First-principles data

We ran hybrid DFT (HSE06) on tetragonal SrZnBiH [P4/nmm, #129] and found that its formation energy per atom is -0.53 eV/atom.
We ran DFT-PBEsol on hexagonal K2ThCl6 [P-62m, #189] and found that its formation energy per atom is -2.18 eV/atom.
We ran HSE06+D3 on trigonal In2GaAsS3 [P3m1, #156] and found that its formation energy per atom is -0.61 eV/atom.
When Zr2Nb6MoPb [P4/mmm] is calculated with DFT (r2SCAN), the formation energy per atom is -0.05 eV/atom.
We ran DFT (r2SCAN) on orthorhombic Ra3GaN3 [Cmcm, #63] and found that its formation energy per atom is -0.44 eV/atom.
We ran DFT (r2SCAN) on orthorhombic Co2Fe4TeSe5 [Pmm2, #25] and found that its formation energy per atom is -0.33 eV/atom.
When defect chalcopyrite CdGa2Te4 [I-4, #82] is calculated with r2SCAN+rVV10, the formation energy per atom is -0.44 eV/atom.
When orthorhombic HfTa2Sb [Cmcm, #63] is calculated with r2SCAN+rVV10, the formation energy per atom is -0.34 eV/atom.